Computed values

We ran r²SCAN on orthorhombic Ge2 Ni4 Si2 Ti3 (Immm) and found that its L* value is 78, its a* value is 1, its CIELAB b* (+ yellow, − blue) is 6 and its C* value in CIELAB color space is 6.
When tetragonal intermetallic Li₃Ba₂CdBi₄ (P4̄m2) is calculated with r²SCAN+rVV10, the unscreened Drude plasma frequency ħω_p is 4.44 eV, the unscreened plasma energy (minimum over polarisation directions) is 0.14 eV, the lowest plasmon energy is 10.93 eV, the solar absorptance at zero transmittance is 54 %, the light transmittance τ_v of a 10 nm layer is 39 % and the spectral width of the hyperbolic regime is 1.01 eV.